1. ordered Ge₀.₅Si₀.₅CrSe₃ (R3): revPBE (remark: doubtful: it includes the strain energy of another functional's geometry) E_form -0.40 eV/atom
2. ordered Sb₂Se₀.₅Te₂.₅ (P1): rev-vdW-DF2 (remark: doubtful: it includes the strain energy of another functional's geometry) E_form -0.12 eV/atom
3. HfZrO4 (Pc): DFT (r2SCAN) (remark: doubtful: it includes the strain energy of another functional's geometry) E_form -3.84 eV/atom
4. ordered W₀.₃₇₅Mo₀.₆₂₅N (P3m1): PET-OMat-S (machine-learned potential) E_form -0.42 eV/atom